First-principles data

Q: What does r²SCAN give for Ba2NiGa (space group Cmcm, No. 63)?
A: The formation energy per atom is -0.23 eV/atom.

Task: estimate the GGA-PBE result for Zr3Pd (space group P4/mmm, No. 123).
Answer: ρ 7.58 g/cm³, formation energy with respect to competing phases 5 meV/atom, atomisation energy per atom 5.94 eV/atom and D(EF) 0.83 per eV per atom